ordered Rb0.25K0.75CO (Amm2, no. 38) by DFT (r2SCAN) -> average volume per atom 17 Å3/atom
Al2BPAs2 (11-20) surface (P3m1, no. 156), 3.7 Å thick layer by vdW-DF -> electron affinity 4.2 eV
MgCd5S2Te4 (P1, no. 1), point defect In_Cd (site 4 of 5), sublattice concentration 1/10 by vdW-DF-cx -> calculated largest gap near E_F 0.252 eV, calculated energy separation between the highest filled and lowest empty states 0.000 eV
ScHfCu (P4/nmm, no. 129) by PET-MAD-S 1.6 (machine-learned potential) (remark: without LO-TO splitting) -> ω_max(Γ) 207 cm-1
InAl2BP4 (C2, no. 5), point defect Ga_B, sublattice concentration 1/6 by PBE0 -> calculated largest gap near E_F 2.013 eV, calculated energy separation between the highest filled and lowest empty states 2.013 eV
PbFe2SnO6 (Pmn2_1, no. 31) by rMS-RPBEl (remark: not the ground state) -> net magnetization 0.8 μB per atom
SrCa8Mg4 (C2/m, no. 12), point defect Hf_Ca (14-fold site), sublattice concentration 1/16 by PET-MAD-S 1.6 (machine-learned potential) -> substitutional energy 2.1 eV
MnCu2Ga (Fm-3m, no. 225) by DFT-PBEsol -> elastic tensor component C12 140.7 GPa, elastic tensor component C44 103.5 GPa, maximum local spin moment 3.413 Bohr magnetons, Poisson's ratio (Voigt–Reuss–Hill average) 0.388